{"compound": "Sr7ZnIr16O48", "space_group": "P31m", "method": "r²SCAN", "bulk modulus [GPa]": 90}
{"compound": "(010) nickel monophosphide surface", "space_group": "Pbca", "system": "spin-unpolarized", "method": "r²SCAN", "work function [eV]": 5.19}
{"compound": "(0001) Ru5Rh7 surface", "space_group": "P3m1", "method": "RPBE", "adsorption energy of O by RPBE [eV]": 0.62, "adsorption energy of N by RPBE [eV]": -0.05, "adsorption energy of N less that of O by RPBE [eV]": -0.67}
{"compound": "thorium monoselenide", "space_group": "I41md", "method": "r²SCAN+rVV10", "net moment [μB per atom]": 0.00}
{"compound": "CeOsSi", "space_group": "P4/nmm", "method": "r²SCAN", "mean surface energy of the equilibrium shape [J/m²]": 1.04, "share of the equilibrium shape on its main form of face [%]": 57, "flatness of the equilibrium shape": 2.74, "elongation of the equilibrium shape": 1}
{"compound": "Li2SrCaAl6N8", "space_group": "P42/m", "method": "r²SCAN", "energy of formation [eV per atom]": -1.38}
{"compound": "TiWTe4", "space_group": "P21/m", "method": "r²SCAN+rVV10", "volume [Å³ per atom]": 27.3}
{"compound": "NaBC7", "space_group": "P2/m", "method": "r²SCAN", "density [g/cm³]": 2.07, "energy above competing phases [meV/atom]": 19, "cohesive energy [eV/atom]": 6.82, "states at Fermi level [per eV per atom]": 0.01}